Computed values

formula	system	functional	remark	result
TiN(001)/amorphous ZrO2/TiN(001) with an excess of 5.2 O atoms nm⁻²	mean line of the regular N atoms inside the electrode in a stack	r2SCAN ΔSCF	one small model of the interface	EB(N 1s) relative to EF, calibrated to one measured peak 397.28 eV
TiN(111), with a full layer of O in the places of the next N	-	RPBE ΔSCF on r2SCAN+rVV10 geometries	its lab check passed, but had no case like this; an idealized termination	N 1s XPS peak position in the bulk (interior line, binding energy from the Fermi level, calibrated to one measured peak) 397.22 eV
AlN(10-10), with one NH2 on each top Al and one H on each top N	surface N atom (bonded to 3 H and Al; donating an H bond to F, donating an H bond to N; 0.1 Å above the adsorbate-free surface's top heavy atom) beside reacted HF (split into F (with no bond to the surface) and H (on N)), coverage 1.08 per nm²	PBEsol ΔSCF on r2SCAN+rVV10 geometries	its lab check passed, but had no case like this; other products may be lower	nitrogen 1s ionisation energy referred to the adsorbate-free surface's vacuum level after calibration against a single measured line 403.72 eV; nitrogen 1s core-electron binding energy shift (ΔCEBE) from the same level in the substrate 2.77 eV
β-Si3N4(0001) surface with 6.0 NH2 and 6.0 NH groups per nm²	surface N atom (bonded to H and Si, and to 2 B of the adsorbate; donating an H bond to N; level with the adsorbate-free surface's top heavy atom) beside the adsorbed product of the step N-H* + B2H6 → N-B2H5* + H2, adsorbate coverage of 0.67 per nm²	PBEsol ΔSCF on r2SCAN+rVV10 geometries	its lab check passed, but had no case like this; the product may have lower forms	nitrogen 1s ionisation energy referred to the adsorbate-free surface's vacuum level after calibration against a single measured line 402.74 eV; nitrogen 1s core-electron binding energy shift (ΔCEBE) from the same level in the substrate 2.19 eV
adsorbate-free W (110) facet	N atom (bonded to 2 C and Si, and to W of the surface) of intact adsorbed SiMe3(NMe2), adsorbate coverage of 0.88 per nm²	PBEsol ΔSCF on r2SCAN+rVV10 geometries	its lab check passed, but had no case like this	EB(N 1s) (EF = 0, calibrated to one experimental line) 399.72 eV
adsorbate-free Mo (110) facet	N atom (bonded to 2 H, and to 2 Mo of the surface) of intact adsorbed NH2, adsorbate coverage of 0.89 per nm²	PBEsol ΔSCF on r2SCAN+rVV10 geometries	-	EB(N 1s) (EF = 0, calibrated to one experimental line) 398.11 eV
bare Ru(0001)	N atom (in C6H18N3Ti; bonded to 2 C and Ti, and to Ru of the surface; one of 2 alike) of the adsorbed product of the step Ti(NMe2)4 → Ti(NMe2)3* + NMe2*, coverage 0.99 per nm²	PBEsol ΔSCF on r2SCAN+rVV10 geometries	its lab check passed, but had no case like this; the product may have lower forms	EB(N 1s) (EF = 0, calibrated to one experimental line) 398.64 eV
hydroxylated monoclinic HfO2(001), with 7.6 bridging OH per nm²	N atom (in C6H18HfN3; bonded to 2 C and Hf, and to Hf of the surface) of the adsorbed product of the step O-H* + Hf(NMe2)4 → O-Hf(NMe2)3* + HNMe2, coverage 0.95 per nm²	HSE06 ΔSCF on r2SCAN+rVV10 geometries	its lab check passed, but had no case like this; the product may have lower forms	nitrogen 1s ionisation energy referred to the adsorbate-free surface's vacuum level after calibration against a single measured line 403.07 eV
Si(100)-(2×1), with one OH and one H on each dimer, and every OH on the same side of the row	N atom (in a molecule with no bond to the surface; bonded to 2 C and Si; accepting an H bond from O) of intact adsorbed SiMe3(NMe2), coverage 0.85 per nm²	HSE06 ΔSCF on r2SCAN+rVV10 geometries	its lab check passed, but had no case like this	nitrogen 1s ionisation energy referred to the adsorbate-free surface's vacuum level after calibration against a single measured line 403.64 eV
α-cristobalite SiO2(101) surface with 4.9 single silanol groups per nm²	N atom (in Cl3H2MoN; bonded to 2 H and Mo) of the adsorbed product of the step O-MoCl4* + NH3 → O-MoCl3(NH2)* + HCl (earlier: MoCl5 binds at O-H and loses Cl as HCl), adsorbate coverage of 0.61 per nm²	r2SCAN ΔSCF on r2SCAN+rVV10 geometries	its lab check passed, but had no case like this; the product may have lower forms	nitrogen 1s ionisation energy referred to the adsorbate-free surface's vacuum level after calibration against a single measured line 404.45 eV
clean CoSi2(111) surface with Si–Co–Si trilayer termination	N atom (bonded to 2 C and Si, and to Si of the surface; one of 2 alike) of intact adsorbed SiMe2(NMe2)2, adsorbate coverage of 0.91 per nm²	PBEsol ΔSCF on r2SCAN+rVV10 geometries	its lab check passed, but had no case like this	EB(N 1s) (EF = 0, calibrated to one experimental line) 400.19 eV
TiN(001)/amorphous HfO2/TiN(001) with an excess of 5.2 O atoms nm⁻²	N atom (bonded to 5 Ti at 2.01 to 2.12 Å; 3.0 Å from the defect's centre; 2.2 Å into the electrode from the electrode's outer plane) at F on N's site (in the electrode's outer plane) in a stack	r2SCAN ΔSCF	atoms' shifts narrowly missed their lab check; one small model of the interface; the stack has a lower, rebuilt form; includes a wider rearrangement of the stack; atoms move off their sites	EB(N 1s) relative to EF, calibrated to one measured peak 396.64 eV; shift in the nitrogen 1s binding energy from its average in the interior of the electrode in the structure without the defect -0.65 eV
clean amorphous InGaZnO4	N atom (bonded to 2 C and Si, and to In of the surface) of intact adsorbed SiH3(NiPr2), adsorbate coverage of 0.86 per nm²	PBEsol ΔSCF on r2SCAN+rVV10 geometries	its lab check passed, but had no case like this; one small patch, and a learned potential made the glass; partly dissociated, with a bond stretched by over 18%; at best metastable, as a reacted form is lower; a bond of the surface opens	nitrogen 1s ionisation energy referred to the adsorbate-free surface's vacuum level after calibration against a single measured line 404.74 eV
gaseous tris(dimethylamido)antimony (Sb(NMe2)3)	N atom (bonded to 2 C and Sb; one of 3 alike), isolated gas-phase molecule	HSE06 ΔSCF on r2SCAN+rVV10 geometries	its lab check passed, but lacked some of these elements	nitrogen 1s ionisation energy referred to the vacuum level and calibrated against one measured line 403.35 eV; ΔBE(N 1s) vs. gas-phase NH3 (reference N bonded to 3 H) -2.17 eV
clean (0001)-oriented α-Al2O3 surface	N atom (in C4H12NSi; bonded to 2 C and Si, and to Al of the surface) of the adsorbed product of the step SiMe2(NMe2)2 → SiMe2(NMe2)* + NMe2*, adsorbate coverage of 0.73 per nm²	PBEsol ΔSCF on r2SCAN+rVV10 geometries	its lab check passed, but had no case like this; the product may have lower forms	nitrogen 1s ionisation energy referred to the adsorbate-free surface's vacuum level after calibration against a single measured line 404.75 eV
bare (-111) surface of monoclinic ZrO2	N atom (in C9H24HfN3; bonded to 2 C and Hf) of the adsorbed product of the step Hf(NEtMe)4 → Hf(NEtMe)3* + NEtMe*, adsorbate coverage of 0.75 per nm²	r2SCAN ΔSCF on r2SCAN+rVV10 geometries	its lab check passed, but had no case like this; the product may have lower forms	nitrogen 1s ionisation energy referred to the adsorbate-free surface's vacuum level after calibration against a single measured line 402.82 eV
adsorbate-free Rh (111) facet	N atom (bonded to 3 F, and to Rh of the surface) of intact adsorbed NF3, adsorbate coverage of 1.01 per nm²	PBEsol ΔSCF on r2SCAN+rVV10 geometries	its lab check passed, but had no case like this; at best metastable, as a reacted form is lower	EB(N 1s) (EF = 0, calibrated to one experimental line) 404.57 eV